DFT results

Si-N bond scission by aqueous HF in Si(OH)2F-NHSiH3 (a model cluster for Si3N4), with 3 extra explicit water molecules and 1 M etchant, via an associative route
functional: r2SCAN-D4/SMD//B3LYP-D4
remark: this method missed its lab check
Gibbs energy of the reactant complex relative to the separated reactants (25 °C): 10.7 kJ/mol
Gibbs energy of the first transition state relative to the separated reactants (Si-F forms and 2 H transfers, 25 °C): 33.2 kJ/mol
Gibbs energy of the first intermediate relative to the separated reactants (adduct, 25 °C): 9.9 kJ/mol
Gibbs energy of the second transition state relative to the separated reactants (H transfer, 25 °C): 9.6 kJ/mol
Gibbs energy of the second intermediate relative to the separated reactants (adduct, 25 °C): -17.8 kJ/mol
Gibbs energy of the third transition state relative to the separated reactants (Si-N breaks, 25 °C): -8.2 kJ/mol

breaking of the Ge-Si bond in a cluster model of SiGe, GeHF2-SiH3, on reaction with F⁻ in the aqueous phase, with 3 extra explicit water molecules and 1 M etchant, via an associative route
functional: ωB97M-V/SMD//B3LYP-D4
remark: this method missed its lab check
Gibbs energy of the reactant complex relative to the separated reactants (25 °C): 33.7 kJ/mol
Gibbs energy of the first intermediate relative to the separated reactants (adduct, 25 °C): 4.4 kJ/mol
Gibbs energy of the second transition state relative to the separated reactants (Ge-O forms, 25 °C): 58.9 kJ/mol
Gibbs energy of the second intermediate relative to the separated reactants (adduct, 25 °C): 56.0 kJ/mol
Gibbs energy of the third transition state relative to the separated reactants (Ge-Si breaks, 25 °C): 145.8 kJ/mol
Gibbs energy of the third intermediate relative to the separated reactants (with the bond broken and a new group on the center, 25 °C): 130.9 kJ/mol

Ge wet-etch step modeled by Ge-Ge cleavage of the GeH2F-GeH3 cluster with F⁻(aq), extra explicit H2O: 3, etchant: 1 mol/L, pathway: direct, no adduct
functional: r2SCAN-D4/SMD//B3LYP-D4
remark: this method missed its lab check
Gibbs energy of the reactant complex relative to the separated reactants (25 °C): 35.9 kJ/mol
Gibbs energy of the first transition state relative to the separated reactants (Ge-F forms, Ge-O forms and Ge-Ge breaks, 25 °C): 122.9 kJ/mol
Gibbs energy of the intermediate relative to the separated reactants (with the bond broken and a new group on the center, 25 °C): 109.2 kJ/mol
Gibbs energy of the second transition state relative to the separated reactants (H transfer, 25 °C): 111.4 kJ/mol
Gibbs energy of the product complex relative to the separated reactants (25 °C): 11.7 kJ/mol

the aqueous cleavage of the Si-O bond of Si(OSiH3)2(CH3)-OSiH3 (a cluster model of a low-k organosilicate) by acetic acid, 3 further explicit waters, etchant at 1 mol/L, direct path with no adduct
functional: ωB97M-V/C-PCM//B3LYP-D4
remark: this method missed its lab check
Gibbs energy of the reactant complex relative to the separated reactants (25 °C): 39.1 kJ/mol
Gibbs energy of the transition state relative to the separated reactants (Si-O forms, Si-O breaks and 4 H transfers, 25 °C): 107.6 kJ/mol
Gibbs energy of the product complex relative to the separated reactants (25 °C): 57.7 kJ/mol